Formula	Case	Functional	Remark	IIR per cell (E ⊥ surface) [km/mol]
OH-terminated α-cristobalite SiO₂(101) with 4.9 single Si-OH groups per nm²	band of the antisymmetric Mo-Cl stretch of Cl bonded to Mo (the lower in wavenumber of 2 such; one mode per cell) at the reacting site before the step O-MoCl4* + NH3 → O-MoCl3(NH2)* + HCl (earlier: MoCl5 binds at O-H and loses Cl as HCl), 1.6 nm² cell	r2SCAN+rVV10	not checked against measurements; less sure, as it couples to atoms that were held	6.4
H-terminated Si(100)-(2×1) (one H per dimer atom)	band of the antisymmetric C-H stretch of CH3 bonded to O (the lower in wavenumber of 2 such; 2 modes per cell) at the reacting site after the step Si-H* + Si(nPr)(OMe)3 → Si-Si(nPr)(OMe)2* + MeOH, 1.2 nm² cell	r2SCAN+rVV10	not checked against measurements; this method's intensities are noisy on Si and Ge, and weak ones by twofold or more; the product may have lower forms	6.7